DFT results

Formula, Space group, Theory, Drude plasma frequency [eV], Fermi velocity v_F (rms) [×10⁵ m/s], ρ·λ [×10⁻¹⁶ Ω m²], Smallest principal plasma frequency [eV], ħω_p (max) [eV], Resistivity–mean free path product along the best axis [×10⁻¹⁶ Ω m²]
trigonal La3SeS2, P-3m1, r²SCAN+rVV10, 4.74, 6.27, 14.8, 4.65, 4.91, 14.3
tetragonal CaRhPtGe2, I-4m2, DFT-r2SCAN, 3.94, 4.46, 16.1, 3.75, 4.28, 15.9
Zr3NbN4, R-3m, DFT-r2SCAN, 7.27, 8.19, 8.05, 6.48, 7.63, 7.24
orthorhombic Pd3PtB, Immm, DFT-r2SCAN, 4.94, 6.33, 13.3, 4.72, 5.33, 11.4
monoclinic MgInGa3, P21/c, DFT-r2SCAN, 4.80, 7.72, 17.6, 3.70, 5.65, 13.3
tetragonal Sr2Pt3Al4Ge, P-4m2, DFT-r2SCAN, 4.67, 5.82, 14.1, 2.08, 5.53, 10.2
monoclinic SrPdIn, C2/m, DFT-r2SCAN, 4.07, 6.07, 19.9, 2.55, 5.23, 12.4
trigonal LaScNi2Si2, P-3m1, DFT-r2SCAN, 3.87, 4.98, 16.9, 3.41, 4.07, 16.1